Calculated properties

1. Y<sub>4</sub>GaThS<sub>4</sub> (yttrium gallium thorium sulfide) in I4/m, no. 87, (310) slab: DFT-PBEsol vacuum work function 2.84 eV